Relaxed structures from a DFT study of these cases, among others:
- the reaction Co* + F* + HCl(g) → CoCl* + HF(g) at a top Co atom (originally bonded to 5 F) on CoF2(110)
- the reaction CoCl* + F* → Co vacancy + CoFCl(g) at a top Co atom (originally bonded to 5 F) on CoF2(110)
- the reaction Co* + 2 F* → Co vacancy + CoF2(g) at a top Co atom (originally bonded to 5 F) on CoF2(110)
- the reaction Co* + 2 F* + HCl(g) → Co vacancy + CoFCl(g) + HF(g) at a top Co atom (originally bonded to 5 F) on CoF2(110)
- the vacancy left by removing a top Co atom (originally bonded to 5 F) and 2 F on CoF2(110)
- the etch reaction CoF2(s) + HCl(g) → CoFCl(g) + HF(g) of bulk CoF2 (P42/mnm)
- the reaction Co* + F* + SiCl4(g) → CoCl* + SiFCl3(g) at a top Co atom (originally bonded to 5 F) on CoF2(110)
- the reaction Co* + 2 F* + SiCl4(g) → Co vacancy + CoFCl(g) + SiFCl3(g) at a top Co atom (originally bonded to 5 F) on CoF2(110)

They can include metastable forms and reference structures, such as a clean host or a free molecule. Learned potentials proposed many of the starting structures, and made any amorphous part.

A slab (36 Co and 72 F atoms), relaxed in r2SCAN+rVV10 with the first 30 atoms held:
108
Lattice="11.5765 0 0 -4.1447 10.8092 0 0 0 27.5" pbc="T T F"
F 0.19 0.276 6.003
F 9.145 2.075 6.001
F 6.523 3.876 6
F 3.904 5.678 6.001
F 1.286 7.481 6.003
F -1.335 9.284 6.003
F 6.504 1.039 6.898
F 3.883 2.842 6.898
F 1.262 4.644 6.903
F -1.357 6.446 6.908
F 7.601 8.246 6.908
F 4.981 10.047 6.903
Co 10.297 0.946 7.121
Co 7.676 2.747 7.12
Co 5.057 4.548 7.12
Co 2.437 6.349 7.122
Co -0.183 8.152 7.122
Co -2.804 9.954 7.122
Co 4.515 0.954 7.244
Co 1.894 2.757 7.248
Co 2.992 9.961 7.248
F 2.507 0.842 7.344
F -0.114 2.643 7.347
F 8.842 4.444 7.35
Co -0.726 4.559 7.258
F 6.224 6.244 7.349
Co 8.232 6.361 7.263
F 3.605 8.045 7.347
Co 5.613 8.161 7.257
F 0.984 9.848 7.343
F 8.846 1.641 8.493
F 6.226 3.442 8.493
F 3.607 5.245 8.493
F 0.987 7.047 8.496
F -1.634 8.848 8.495
F 7.322 10.649 8.494
F 4.548 1.002 9.212
F 1.927 2.806 9.215
F -0.692 4.606 9.223
F 8.265 6.408 9.227
F 5.646 8.21 9.223
F 3.025 10.01 9.215
F 2.029 0.144 10.348
F -0.591 1.946 10.344
F 8.365 3.748 10.349
F 5.746 5.549 10.348
F 3.124 7.351 10.349
F 0.505 9.152 10.347
Co 3.154 1.78 10.482
Co 8.942 1.781 10.485
Co 0.534 3.58 10.489
Co 6.322 3.582 10.485
Co 3.702 5.383 10.486
Co 9.49 5.382 10.493
Co 1.081 7.184 10.487
Co 6.869 7.184 10.495
Co -1.538 8.987 10.486
Co 4.248 8.987 10.486
Co 1.629 10.788 10.481
Co 7.417 10.787 10.485
F 6.898 1.613 10.621
F 4.279 3.415 10.622
F 1.657 5.217 10.619
F -0.962 7.019 10.628
F 7.995 8.819 10.627
F 5.374 10.622 10.626
F 4.378 0.754 11.75
F 1.758 2.555 11.753
F -0.862 4.353 11.758
F 8.092 6.156 11.761
F 5.471 7.961 11.758
F 2.851 9.763 11.752
F 0.084 0.122 12.478
F 9.04 1.923 12.48
F 6.417 3.723 12.478
F 3.799 5.524 12.48
F 1.18 7.327 12.479
F -1.438 9.129 12.479
F 6.416 0.916 13.618
F 3.799 2.716 13.619
F 1.178 4.519 13.619
F -1.442 6.319 13.623
F 7.514 8.122 13.619
F 4.891 9.925 13.622
Co 4.407 0.798 13.716
Co 1.791 2.602 13.719
Co -0.831 4.402 13.723
Co 8.126 6.206 13.725
Co 5.506 8.01 13.722
Co 2.883 9.807 13.718
Co 7.584 2.613 13.848
Co -2.897 9.818 13.846
Co 10.205 0.812 13.85
Co 4.966 4.415 13.85
Co 2.346 6.216 13.851
Co -0.275 8.017 13.85
F 2.423 0.716 14.077
F -0.195 2.518 14.081
F 8.758 4.32 14.079
F 6.139 6.124 14.08
F 3.519 7.923 14.078
F 0.898 9.724 14.077
F 8.732 1.481 14.968
F 6.115 3.283 14.968
F 3.494 5.079 14.968
F 0.875 6.885 14.968
F -1.748 8.684 14.966
F 7.209 10.483 14.966

A slab (1 Cl, 36 Co and 71 F atoms), relaxed in r2SCAN+rVV10 with the first 30 atoms held:
108
Lattice="11.5765 0 0 -4.1447 10.8092 0 0 0 27.5" pbc="T T F"
F 0.19 0.276 6.003
F 9.145 2.075 6.001
F 6.523 3.876 6
F 3.904 5.678 6.001
F 1.286 7.481 6.003
F -1.335 9.284 6.003
F 6.504 1.039 6.898
F 3.883 2.842 6.898
F 1.262 4.644 6.903
F -1.357 6.446 6.908
F 7.601 8.246 6.908
F 4.981 10.047 6.903
Co 10.297 0.946 7.121
Co 7.676 2.747 7.12
Co 5.057 4.548 7.12
Co 2.437 6.349 7.122
Co -0.183 8.152 7.122
Co -2.804 9.954 7.122
Co 4.515 0.954 7.244
Co 1.894 2.757 7.248
Co 2.992 9.961 7.248
F 2.507 0.842 7.344
F -0.114 2.643 7.347
F 8.842 4.444 7.35
Co -0.726 4.559 7.258
F 6.224 6.244 7.349
Co 8.232 6.361 7.263
F 3.605 8.045 7.347
Co 5.613 8.161 7.257
F 0.984 9.848 7.343
F 8.84 1.634 8.489
F 6.219 3.434 8.492
F 3.602 5.236 8.49
F 0.982 7.047 8.488
F -1.626 8.859 8.502
F 7.324 10.645 8.487
F 4.543 0.996 9.215
F 1.94 2.795 9.211
F -0.698 4.622 9.22
F 8.265 6.408 9.24
F 5.661 8.209 9.219
F 3.012 10.018 9.21
F -0.595 1.929 10.307
F 8.353 3.745 10.339
F 5.747 5.538 10.341
F 3.111 7.341 10.307
F 2.033 0.13 10.375
F 0.489 9.15 10.376
Co 3.156 1.771 10.486
Co 8.937 1.782 10.48
Co 0.537 3.563 10.459
Co 6.318 3.576 10.487
Co 3.705 5.379 10.481
Co 9.481 5.379 10.527
Co 1.079 7.174 10.473
Co 6.868 7.175 10.526
Co -1.546 8.976 10.502
Co 4.231 8.983 10.458
Co 1.62 10.787 10.485
Co 7.408 10.782 10.472
F 6.894 1.608 10.627
F 4.273 3.409 10.627
F 1.659 5.205 10.63
F -0.959 7.019 10.61
F 7.994 8.823 10.61
F 5.362 10.618 10.629
F 1.761 2.542 11.747
F -0.881 4.244 11.711
F 5.375 7.905 11.711
F 2.839 9.76 11.746
F 4.372 0.746 11.768
F 8.086 6.147 11.804
F 0.083 0.186 12.46
F 9.023 1.951 12.478
F 6.398 3.692 12.487
F 3.831 5.523 12.479
F 1.243 7.349 12.462
F -1.48 9.072 12.555
F -1.289 6.244 13.311
F 7.388 8.237 13.311
F 1.191 4.48 13.607
F 4.85 9.924 13.601
Co 4.396 0.781 13.733
F 6.401 0.895 13.679
Co 1.78 2.549 13.712
F 3.785 2.694 13.678
Co -0.833 4.339 13.671
Co 5.448 7.983 13.671
Co 2.836 9.78 13.711
Co 10.164 0.81 13.819
Co 2.36 6.181 13.824
Co 8.261 6.401 13.791
Co -0.265 7.915 13.807
Co -2.996 9.792 13.808
Co 7.594 2.66 13.871
Co 5.006 4.44 13.87
F 2.397 0.638 14.077
F -0.196 2.48 14.095
F 8.78 4.411 14.097
F 6.216 6.175 14.096
F 3.485 7.912 14.099
F 0.832 9.673 14.076
F 0.884 6.846 14.946
F 7.167 10.478 14.943
F 8.741 1.518 14.969
F 6.131 3.305 14.995
F 3.529 5.101 14.97
Cl -2.175 8.061 15.302

A slab (1 Cl, 36 Co and 71 F atoms), relaxed in r2SCAN+rVV10 with the first 30 atoms held:
108
Lattice="11.5765 0 0 -4.1447 10.8092 0 0 0 27.5" pbc="T T F"
F 0.19 0.276 6.003
F 9.145 2.075 6.001
F 6.523 3.876 6
F 3.904 5.678 6.001
F 1.286 7.481 6.003
F -1.335 9.284 6.003
F 6.504 1.039 6.898
F 3.883 2.842 6.898
F 1.262 4.644 6.903
F -1.357 6.446 6.908
F 7.601 8.246 6.908
F 4.981 10.047 6.903
Co 10.297 0.946 7.121
Co 7.676 2.747 7.12
Co 5.057 4.548 7.12
Co 2.437 6.349 7.122
Co -0.183 8.152 7.122
Co -2.804 9.954 7.122
Co 4.515 0.954 7.244
Co 1.894 2.757 7.248
Co 2.992 9.961 7.248
F 2.507 0.842 7.344
F -0.114 2.643 7.347
F 8.842 4.444 7.35
Co -0.726 4.559 7.258
F 6.224 6.244 7.349
Co 8.232 6.361 7.263
F 3.605 8.045 7.347
Co 5.613 8.161 7.257
F 0.984 9.848 7.343
F 8.836 1.635 8.498
F 6.224 3.432 8.498
F 3.597 5.231 8.484
F 0.985 7.039 8.473
F -1.64 8.844 8.473
F 7.313 10.636 8.485
F 4.558 0.995 9.207
F 1.927 2.818 9.205
F 5.658 8.213 9.213
F 3.014 10.016 9.21
F -0.725 4.613 9.25
F 8.282 6.38 9.254
F 2.018 0.115 10.304
F -0.617 1.919 10.31
F 5.729 5.515 10.311
F 3.102 7.33 10.305
F 0.496 9.139 10.34
Co 3.151 1.752 10.445
F 8.357 3.736 10.4
Co 1.076 7.165 10.448
Co -1.555 8.974 10.448
Co 8.928 1.772 10.499
Co 0.516 3.553 10.49
Co 6.319 3.566 10.498
Co 3.699 5.361 10.47
F -0.955 7.029 10.537
Co 6.849 7.158 10.496
Co 4.223 8.974 10.45
Co 1.619 10.774 10.482
Co 7.397 10.777 10.47
F 6.885 1.595 10.628
F 4.267 3.393 10.636
F 1.655 5.202 10.623
Co 9.486 5.377 10.632
F 7.981 8.813 10.625
F 5.357 10.603 10.639
F 4.351 0.711 11.747
F 1.733 2.421 11.689
F 5.354 7.888 11.694
F 2.82 9.722 11.749
F -0.862 4.206 11.808
F 7.953 6.102 11.811
F 0.077 0.213 12.47
F 8.959 1.852 12.513
F 6.382 3.624 12.513
F 3.887 5.551 12.47
F 1.22 7.328 12.469
F -1.454 9.166 12.469
F -1.441 6.322 13.003
F 1.381 4.366 13.329
F 7.298 8.257 13.329
Co 1.757 2.418 13.647
Co 4.346 0.681 13.709
F 6.342 0.806 13.655
F 3.76 2.613 13.657
Co -0.383 7.861 13.675
Co 5.345 7.912 13.651
Co 2.796 9.707 13.711
Co -3.011 9.752 13.749
F 4.81 9.851 13.658
Co -0.585 4.6 13.774
Co 2.324 6.085 13.75
Co 8.221 6.505 13.775
Co 10.173 0.814 13.868
Co 7.529 2.531 13.896
Co 4.979 4.386 13.867
F 2.39 0.543 14.128
F -0.166 2.54 14.11
F 6.148 6.16 14.112
F 3.367 7.831 14.131
F 0.78 9.552 14.111
F 0.455 6.276 14.668
F -2.163 8.075 14.669
Cl 8.869 4.479 14.762
F 3.481 5.069 14.947
F 7.203 10.469 14.946
F 8.696 1.403 15.002
F 6.058 3.218 15.002

A slab (1 Cl, 36 Co and 71 F atoms), relaxed in r2SCAN+rVV10 with the first 30 atoms held:
108
Lattice="11.5765 0 0 -4.1447 10.8092 0 0 0 27.5" pbc="T T F"
F 0.19 0.276 6.003
F 9.145 2.075 6.001
F 6.523 3.876 6
F 3.904 5.678 6.001
F 1.286 7.481 6.003
F -1.335 9.284 6.003
F 6.504 1.039 6.898
F 3.883 2.842 6.898
F 1.262 4.644 6.903
F -1.357 6.446 6.908
F 7.601 8.246 6.908
F 4.981 10.047 6.903
Co 10.297 0.946 7.121
Co 7.676 2.747 7.12
Co 5.057 4.548 7.12
Co 2.437 6.349 7.122
Co -0.183 8.152 7.122
Co -2.804 9.954 7.122
Co 4.515 0.954 7.244
Co 1.894 2.757 7.248
Co 2.992 9.961 7.248
F 2.507 0.842 7.344
F -0.114 2.643 7.347
F 8.842 4.444 7.35
Co -0.726 4.559 7.258
F 6.224 6.244 7.349
Co 8.232 6.361 7.263
F 3.605 8.045 7.347
Co 5.613 8.161 7.257
F 0.984 9.848 7.343
F 8.86 1.678 8.496
F 6.251 3.479 8.514
F 3.635 5.27 8.496
F 1.012 7.084 8.497
F -1.608 8.886 8.5
F 7.348 10.687 8.497
F 4.512 0.948 9.218
F 1.907 2.739 9.212
F -0.754 4.545 9.219
F 8.211 6.329 9.241
F 5.611 8.129 9.218
F 2.97 9.968 9.211
F 2.032 0.149 10.474
F 6.887 1.625 10.549
Co 3.165 1.781 10.494
Co 8.94 1.771 10.488
F -0.582 1.949 10.474
F 4.292 3.41 10.55
Co 0.553 3.584 10.462
Co 6.321 3.581 10.521
F 8.366 3.744 10.494
F 1.664 5.22 10.473
Co 3.694 5.378 10.488
Co 9.49 5.393 10.533
F 5.741 5.55 10.495
F -0.968 7.026 10.513
Co 1.069 7.176 10.494
Co 6.878 7.189 10.532
F 3.122 7.359 10.474
F 8.002 8.816 10.512
Co -1.544 8.978 10.501
Co 4.244 9.005 10.461
F 0.509 9.158 10.474
F 5.375 10.63 10.474
Co 1.626 10.798 10.494
Co 7.414 10.773 10.494
F -0.663 4.552 11.733
F 5.585 8.215 11.733
F 4.465 0.879 11.793
F 1.865 2.693 11.769
F 8.194 6.305 11.821
F 2.941 9.912 11.769
F 8.892 1.619 12.475
F 3.566 5.279 12.476
F 0.996 7.12 12.492
F -1.564 8.95 12.503
F 7.387 10.684 12.492
F 6.291 3.536 12.57
F 8.956 4.274 13.39
F 6.025 6.289 13.389
F -0.096 2.611 13.709
Co 1.927 2.759 13.729
Co -0.679 4.565 13.69
F 3.569 8.051 13.709
Co 5.602 8.207 13.689
Co 2.982 9.992 13.728
F 2.48 0.831 13.802
Co 4.486 0.912 13.755
Co 7.749 2.735 13.84
Co 5.021 4.612 13.84
Co 8.058 6.106 13.817
F 0.983 9.818 13.801
Co 10.325 0.93 13.864
Co 2.413 6.371 13.865
Co -0.253 8.09 13.903
Co -2.835 9.866 13.903
F 6.49 1.095 14.016
F 3.941 2.848 14.016
F 1.286 4.628 14.058
F -1.471 6.371 14.059
F 7.571 8.112 14.06
F 4.957 10.064 14.056
F 0.071 0.068 15.023
F 9.07 1.935 15.003
F 3.801 5.558 15.004
F 1.135 7.295 15.023
F -1.408 9.176 15.041
Cl 6.918 4.449 15.35

A slab (35 Co and 70 F atoms, net moment 3 μB), relaxed in r2SCAN+rVV10 with the first 30 atoms held:
105
Lattice="11.5765 0 0 -4.1447 10.8092 0 0 0 27.5" pbc="T T F"
F 0.19 0.276 6.003
F 9.145 2.075 6.001
F 6.523 3.876 6
F 3.904 5.678 6.001
F 1.286 7.481 6.003
F -1.335 9.284 6.003
F 6.504 1.039 6.898
F 3.883 2.842 6.898
F 1.262 4.644 6.903
F -1.357 6.446 6.908
F 7.601 8.246 6.908
F 4.981 10.047 6.903
Co 10.297 0.946 7.121
Co 7.676 2.747 7.12
Co 5.057 4.548 7.12
Co 2.437 6.349 7.122
Co -0.183 8.152 7.122
Co -2.804 9.954 7.122
Co 4.515 0.954 7.244
Co 1.894 2.757 7.248
Co 2.992 9.961 7.248
F 2.507 0.842 7.344
F -0.114 2.643 7.347
F 8.842 4.444 7.35
Co -0.726 4.559 7.258
F 6.224 6.244 7.349
Co 8.232 6.361 7.263
F 3.605 8.045 7.347
Co 5.613 8.161 7.257
F 0.984 9.848 7.343
F 8.849 1.634 8.481
F 6.224 3.44 8.495
F 3.598 5.244 8.481
F 0.987 7.044 8.491
F -1.645 8.832 8.469
F 7.32 10.649 8.49
F 4.546 0.999 9.201
F 1.907 2.832 9.213
F -0.719 4.642 9.247
F 8.296 6.453 9.221
F 5.688 8.196 9.246
F 3.057 10 9.212
F 2.018 0.147 10.294
F 8.357 3.766 10.346
F 5.765 5.548 10.345
F 0.511 9.143 10.294
F -0.6 1.962 10.359
F 3.143 7.348 10.359
Co -1.538 8.987 10.418
Co 11.556 0.004 10.465
Co 3.153 1.782 10.452
Co 8.925 1.805 10.456
Co 0.52 3.61 10.505
Co 6.326 3.588 10.505
Co 3.73 5.376 10.457
Co 1.107 7.188 10.465
Co 4.281 8.984 10.505
Co 1.631 10.787 10.451
F 6.891 1.606 10.587
F 4.273 3.406 10.587
F 1.674 5.233 10.647
Co 9.46 5.419 10.59
Co 6.913 7.17 10.59
F 5.383 10.643 10.646
F -0.911 7.057 10.735
F 8.011 8.882 10.735
F 4.364 0.734 11.734
F 1.733 2.468 11.713
F 2.781 9.708 11.712
F -0.807 4.422 11.814
F 8.21 6.328 11.794
F 5.514 8.035 11.814
F 8.977 1.913 12.436
F 3.813 5.463 12.436
F -1.374 9.226 12.397
F 0.035 0.096 12.533
F 6.35 3.624 12.495
F 1.173 7.273 12.533
F 1.275 4.324 13.519
F 4.677 9.945 13.519
Co -0.438 7.876 13.632
Co -2.97 9.616 13.63
Co 4.335 0.692 13.703
Co 10.045 0.717 13.68
F 6.324 0.83 13.715
Co 1.761 2.405 13.677
F 3.752 2.598 13.716
Co 2.313 6.032 13.68
Co 2.711 9.711 13.677
Co -0.79 4.324 13.807
Co 5.416 8.016 13.807
Co 7.607 2.667 13.91
Co 5.007 4.454 13.91
F 2.321 0.499 14.067
F -0.202 2.32 14.075
F 8.949 4.129 14.109
F 5.891 6.231 14.108
F 3.335 7.847 14.075
F 0.731 9.551 14.067
F -0.187 6.125 14.439
F 6.883 9.223 14.438
F -1.987 8.334 14.671
F 8.763 1.397 14.934
F 3.407 5.079 14.934
F 6.12 3.288 15.013

A slab (35 Co and 70 F atoms, net moment 3 μB), relaxed in r2SCAN+rVV10 with the first 30 atoms held:
105
Lattice="11.5765 0 0 -4.1447 10.8092 0 0 0 27.5" pbc="T T F"
F 0.19 0.276 6.003
F 9.145 2.075 6.001
F 6.523 3.876 6
F 3.904 5.678 6.001
F 1.286 7.481 6.003
F -1.335 9.284 6.003
F 6.504 1.039 6.898
F 3.883 2.842 6.898
F 1.262 4.644 6.903
F -1.357 6.446 6.908
F 7.601 8.246 6.908
F 4.981 10.047 6.903
Co 10.297 0.946 7.121
Co 7.676 2.747 7.12
Co 5.057 4.548 7.12
Co 2.437 6.349 7.122
Co -0.183 8.152 7.122
Co -2.804 9.954 7.122
Co 4.515 0.954 7.244
Co 1.894 2.757 7.248
Co 2.992 9.961 7.248
F 2.507 0.842 7.344
F -0.114 2.643 7.347
F 8.842 4.444 7.35
Co -0.726 4.559 7.258
F 6.224 6.244 7.349
Co 8.232 6.361 7.263
F 3.605 8.045 7.347
Co 5.613 8.161 7.257
F 0.984 9.848 7.343
F 8.849 1.642 8.493
F 6.225 3.437 8.485
F 3.599 5.238 8.488
F 0.988 7.072 8.489
F -1.597 8.89 8.522
F 7.33 10.651 8.466
F 4.539 0.982 9.212
F 1.897 2.782 9.217
F -0.724 4.631 9.236
F 8.29 6.442 9.21
F 5.692 8.204 9.233
F 3.021 9.993 9.214
F 3.158 7.362 10.331
F 2.059 0.142 10.413
F -0.605 1.958 10.364
F 8.367 3.743 10.376
F 5.73 5.568 10.354
F 0.51 9.175 10.442
Co 7.421 10.792 10.415
Co 3.165 1.795 10.469
Co 8.93 1.801 10.485
Co 0.517 3.601 10.492
Co 6.328 3.618 10.468
Co 3.705 5.391 10.485
Co 1.116 7.193 10.461
Co -1.528 8.981 10.524
Co 4.284 8.996 10.478
Co 1.648 10.804 10.47
F 6.896 1.631 10.604
F 4.28 3.42 10.585
F 1.656 5.226 10.584
Co 9.469 5.427 10.566
Co 6.912 7.177 10.583
F 8.035 8.852 10.641
F 5.376 10.659 10.598
F -0.916 7.055 10.688
F 4.434 0.819 11.767
F 1.815 2.612 11.754
F -0.849 4.354 11.783
F 8.118 6.181 11.75
F 5.518 8.104 11.789
F 2.921 9.859 11.759
F 0.065 0.15 12.372
F 1.344 7.345 12.436
F 6.345 3.661 12.462
F 3.703 5.442 12.484
F 8.909 1.853 12.557
F -1.458 9.085 12.669
Co 4.55 0.935 13.708
Co 10.305 0.967 13.667
Co 1.895 2.763 13.705
Co -0.117 7.979 13.689
Co 2.973 9.863 13.708
Co -2.911 10.024 13.729
F -0.095 2.565 13.774
F 3.892 2.806 13.785
Co -0.819 4.537 13.759
F 1.214 4.641 13.844
F -1.203 6.408 13.825
Co 5.698 8.084 13.77
F 6.586 1.01 13.869
Co 7.553 2.877 13.85
Co 4.998 4.575 13.921
Co 2.465 6.324 13.905
F 0.931 9.803 13.928
F 4.967 10.169 13.873
F 2.521 0.765 13.954
F 5.967 6.24 14.043
F 3.649 8.032 13.99
F 7.544 8.517 13.988
F 9.192 3.655 14.49
F 0.004 0.201 14.913
F 1.115 7.273 14.996
F 6.216 3.475 15.054
F 3.527 5.194 15.07

A slab (35 Co and 70 F atoms, net moment 3 μB), relaxed in r2SCAN+rVV10 with the first 30 atoms held:
105
Lattice="11.5765 0 0 -4.1447 10.8092 0 0 0 27.5" pbc="T T F"
F 0.19 0.276 6.003
F 9.145 2.075 6.001
F 6.523 3.876 6
F 3.904 5.678 6.001
F 1.286 7.481 6.003
F -1.335 9.284 6.003
F 6.504 1.039 6.898
F 3.883 2.842 6.898
F 1.262 4.644 6.903
F -1.357 6.446 6.908
F 7.601 8.246 6.908
F 4.981 10.047 6.903
Co 10.297 0.946 7.121
Co 7.676 2.747 7.12
Co 5.057 4.548 7.12
Co 2.437 6.349 7.122
Co -0.183 8.152 7.122
Co -2.804 9.954 7.122
Co 4.515 0.954 7.244
Co 1.894 2.757 7.248
Co 2.992 9.961 7.248
F 2.507 0.842 7.344
F -0.114 2.643 7.347
F 8.842 4.444 7.35
Co -0.726 4.559 7.258
F 6.224 6.244 7.349
Co 8.232 6.361 7.263
F 3.605 8.045 7.347
Co 5.613 8.161 7.257
F 0.984 9.848 7.343
F 8.822 1.628 8.472
F 6.233 3.453 8.518
F 3.602 5.216 8.472
F 0.976 7.063 8.478
F -1.605 8.891 8.524
F 7.342 10.647 8.478
F 4.544 0.996 9.212
F 1.918 2.796 9.217
F -0.74 4.629 9.233
F 8.29 6.444 9.211
F 5.684 8.172 9.232
F 3.02 9.997 9.217
F -0.589 1.954 10.288
F 3.131 7.356 10.286
F 2.051 0.15 10.428
Co 8.95 1.771 10.444
F 8.354 3.723 10.41
Co 3.69 5.387 10.444
F 5.727 5.529 10.409
Co 1.092 7.189 10.449
F 0.501 9.174 10.426
Co 7.418 10.799 10.449
Co 3.159 1.799 10.47
Co 0.514 3.597 10.483
Co 6.334 3.599 10.527
F 1.646 5.227 10.538
Co -1.54 8.985 10.525
Co 4.27 8.973 10.482
F 5.388 10.613 10.538
Co 1.645 10.799 10.469
Co 9.461 5.416 10.574
Co 6.91 7.169 10.574
F 6.89 1.631 10.653
F 4.298 3.414 10.653
F -0.938 7.057 10.685
F 8.021 8.857 10.684
F 4.417 0.811 11.745
F 8.082 6.141 11.741
F 1.813 2.632 11.768
F -0.834 4.342 11.77
F 5.448 7.981 11.769
F 2.904 9.839 11.767
F 0.05 0.246 12.421
F 9.035 1.747 12.426
F 3.639 5.46 12.426
F 1.307 7.34 12.42
F 6.337 3.604 12.674
F -1.439 9.132 12.661
Co 4.445 0.852 13.681
Co 7.76 2.627 13.733
Co 1.818 2.748 13.722
Co -0.879 4.564 13.749
Co 4.915 4.581 13.732
Co -0.113 8.005 13.702
Co 5.672 8.019 13.748
Co 3.011 9.887 13.722
Co -2.965 9.965 13.702
F 6.454 1.031 13.799
F 3.895 2.791 13.799
F 1.19 4.651 13.761
F -1.194 6.451 13.818
F 7.547 8.399 13.814
F 5.013 9.982 13.764
Co 10.281 0.909 13.883
Co 2.409 6.321 13.883
F 0.946 9.777 13.95
F 2.454 0.781 13.95
F -0.16 2.61 13.971
F 3.59 7.991 13.969
F 8.881 4.111 14.141
F 5.898 6.161 14.143
F 0.045 0.018 15.014
F 8.773 1.53 14.984
F 3.527 5.134 14.983
F 1.098 7.254 15.014

A molecule (1 Cl, 1 Co and 1 F atoms, net moment 3 μB), relaxed in r2SCAN+rVV10:
3
pbc="F F F"
Co 0.042 0.008 -0.1
F 0.515 0.087 -1.757
Cl -0.557 -0.095 1.857

A slab (35 Co and 70 F atoms, net moment 3 μB), relaxed in r2SCAN+rVV10 with the first 30 atoms held:
105
Lattice="11.5765 0 0 -4.1447 10.8092 0 0 0 27.5" pbc="T T F"
F 0.19 0.276 6.003
F 9.145 2.075 6.001
F 6.523 3.876 6
F 3.904 5.678 6.001
F 1.286 7.481 6.003
F -1.335 9.284 6.003
F 6.504 1.039 6.898
F 3.883 2.842 6.898
F 1.262 4.644 6.903
F -1.357 6.446 6.908
F 7.601 8.246 6.908
F 4.981 10.047 6.903
Co 10.297 0.946 7.121
Co 7.676 2.747 7.12
Co 5.057 4.548 7.12
Co 2.437 6.349 7.122
Co -0.183 8.152 7.122
Co -2.804 9.954 7.122
Co 4.515 0.954 7.244
Co 1.894 2.757 7.248
Co 2.992 9.961 7.248
F 2.507 0.842 7.344
F -0.114 2.643 7.347
F 8.842 4.444 7.35
Co -0.726 4.559 7.258
F 6.224 6.244 7.349
Co 8.232 6.361 7.263
F 3.605 8.045 7.347
Co 5.613 8.161 7.257
F 0.984 9.848 7.343
F 8.834 1.629 8.466
F 6.234 3.466 8.516
F 3.625 5.259 8.516
F 0.978 7.031 8.467
F -1.637 8.852 8.485
F 7.328 10.649 8.484
F 4.548 1.011 9.215
F 1.936 2.808 9.218
F -0.701 4.592 9.228
F 8.242 6.385 9.233
F 5.634 8.18 9.227
F 3.014 9.997 9.219
F -0.558 1.954 10.319
F 0.5 9.184 10.319
F 2.046 0.168 10.367
Co 8.974 1.771 10.43
F 8.399 3.738 10.362
F 5.747 5.555 10.429
Co 1.061 7.211 10.431
F 3.105 7.378 10.358
Co 3.171 1.804 10.495
Co 0.548 3.592 10.491
Co 6.34 3.585 10.527
Co 3.698 5.402 10.527
Co 9.495 5.385 10.5
Co 6.868 7.189 10.521
Co -1.542 8.999 10.47
Co 4.251 8.992 10.49
Co 1.635 10.804 10.485
Co 7.431 10.791 10.47
F 6.931 1.604 10.61
F 4.289 3.433 10.648
F 1.638 5.245 10.614
F -0.973 7.027 10.568
F 7.996 8.825 10.589
F 5.387 10.615 10.563
F 4.433 0.824 11.78
F 1.806 2.631 11.782
F -0.81 4.409 11.794
F 8.129 6.181 11.782
F 5.478 8.01 11.782
F 2.886 9.827 11.788
F 9.161 1.855 12.405
F 1.073 7.415 12.407
F 0.054 0.106 12.451
F 6.56 3.604 12.495
F 3.637 5.617 12.496
F -1.446 9.092 12.451
Co 7.748 2.657 13.636
Co 2.321 6.379 13.637
F 7.577 8.237 13.558
Co 4.469 0.962 13.743
Co 1.923 2.708 13.747
Co 2.944 9.911 13.746
F 6.5 1.061 13.847
Co -0.751 4.492 13.753
Co 8.14 6.283 13.754
F -1.401 6.379 13.757
Co 5.559 8.038 13.754
Co -2.851 9.882 13.816
F 4.942 9.983 13.754
F 2.444 0.739 13.862
Co 10.312 0.876 13.851
F 1.288 4.64 13.855
Co -0.253 8.139 13.853
F -0.099 2.6 13.977
F 0.945 9.844 13.977
F 3.828 2.756 14.12
F 8.816 4.354 14.06
F 3.526 7.979 14.058
F 6.277 6.321 14.32
F 8.871 1.713 14.917
F 1.043 7.089 14.919
F -1.657 8.843 15.002
F 7.331 10.634 15.002
